Computed values

V_O defect in amorphous In-W oxide, In/W = 14/1, 12 sampled sites that can trap electrons, Fermi level at the conduction band minimum by HSE06 (relaxed in HSE06) (remark: a learned potential made the glass; not checked against measurements; single trapped electrons weren't searched, and may be lower in hybrids) → share of sites whose stable charge is +2 92 %, share of sites whose stable charge is 0 8 %
V_O defect in amorphous In-Zn oxide, In/Zn = 5/1, 21 sampled sites that can trap electrons, Fermi level at the conduction band minimum by DD-PBE0 (remark: a learned potential made the glass; not checked against measurements) → share of sites whose stable charge is +2 81 %, share of sites whose stable charge is 0 19 %